Calculated properties

formula & symmetry & system & theory & remark & result \\
\hline
SrCd₂Cl₆ (strontium cadmium chloride) & P3̄1m & - & an optimally tuned hybrid (PBE-based) & - & tuned percentage of short-range HF exchange 45.1 %; Wannier function spread (tuning orbital) 1.40 Å² \\
Ni₃Ir₇ intermetallic & C2/m & - & r2SCAN & - & bulk modulus B 312 GPa \\
AsTeY & Pnma & - & r2SCAN+rVV10 & - & modulus of rigidity 48 GPa; Young modulus 118 GPa \\
In₂AlP₃ (indium aluminum phosphide) & I4̄m2 & Zn_In defect & a hydrogen-like model (on r2SCAN's band mass) & a hydrogen-like estimate & depth of the defect's deepest level from the nearer band edge 0.05 eV; acceptor CTL w.r.t. VBM 0.05 eV \\
Sc₈Ti₉WB₃₆ (scandium titanium tungsten boride) & R3̄m & - & PBEsol & - & bulk modulus B 240 GPa \\
orthorhombic Bi₂O₅Si & Cmc2₁ & - & r2SCAN & - & V/N 14.0 Å³ per atom \\
Sb₂SiTe₄ & R3m & - & HSE06 & - & computed band gap 0.33 eV \\
Sc₆IrO₁₂ (scandium iridium oxide) & R3̄ & Cᵢ defect & r2SCAN & - & change in cell volume induced by one extra carbon atom 11.5 Å^3; ΔM_tot of the cell on adding one C atom 0.00 Bohr magnetons \\
C4N5S3 & P21/c & - & a fit to the RPA's screening (on r2SCAN's bands) & - & screening wave vector 1.26 Å⁻¹ \\
Sc₂TiNi₃ intermetallic & Immm & - & r2SCAN & - & elongation of the equilibrium crystal shape 1.06; ECS flatness 1.28; Wulff area fraction of the main facet family 43 %; average surface energy γ_avg of the Wulff particle 1.60 J/m2; formation energy of a 5-nanometer particle -0.258 eV per atom; sphericity of the Wulff shape 0.91 \\
AsC₃Hf₄ & P6₃/mmc & - & r2SCAN & - & total magnetic moment per atom 0.00 μ_B/atom \\
Nb₃Mo₃Al₂ intermetallic & R32 & (0001) face & r2SCAN & - & surface energy per unit area 2.63 J/m2 \\
Sr₁₅Ni₁₆MoO₄₈ (strontium nickel molybdenum oxide) & P1 & - & r2SCAN+U & - & density 5.37 g cm⁻³; E_hull (compound itself excluded from the hull) 91 meV atom⁻¹ \\
LiRh₂Si₂ (lithium rhodium silicide) & P4/mbm & (201) face & r2SCAN & - & surface energy per unit area 1.45 J/m2 \\
Co₂FeSi (cobalt iron silicide) & Fm3̄m & pair: Co Fe & PET-OMATPES, in a cluster expansion on structures that the potential relaxed and DFT didn't & or higher & temperature for complete loss of chemical long-range order from an MLIP cluster expansion (CE) 4000 K \\
ZnBe₃Se₄ (zinc beryllium selenide) & P4̄3m & (100) face & r2SCAN & - & surface energy per unit area 0.78 J/m2 \\
TiVN (titanium vanadium nitride) & P4/nmm & - & r2SCAN, quasi-harmonic to first order & - & thermal expansion coefficient along the c axis at 300 K calculated with r2SCAN 8.3 ppm/K \\
HfZr₃O (hafnium zirconium oxide) & Pm3̄m & (310) face & r2SCAN & - & surface energy per unit area 1.95 J/m2 \\
CoTaO₄ (cobalt tantalum oxide) & C2/m & without spin polarization & r2SCAN+rVV10 & - & V/N 11.6 Å³ per atom \\
Mg₁₆Hf₇TaO₃₂ (magnesium hafnium tantalum oxide) & C2/m & - & r2SCAN & - & density 5.43 g cm⁻³; E_hull (compound itself excluded from the hull) 103 meV atom⁻¹; cohesive energy Ec 6.23 eV per atom \\
Fe6CoSi & R-3m & - & r2SCAN & 46% if the elements aren't told apart & Wulff area fraction of the main facet family 24 % \\
Sr₂₆ScO₂₇ (strontium scandium oxide) & Fm3̄m & - & r2SCAN & - & V/N 16.9 Å³ per atom \\
C₆H₈N₄S & P2₁/c & - & G₀W₀@r2SCAN, before the exciton & - & computed Eg (G0W0, no excitonic correction) 5.08 eV \\
Cu₂HfSn intermetallic & Fm3̄m & - & r2SCAN & - & formation energy per atom -0.07 eV per atom \\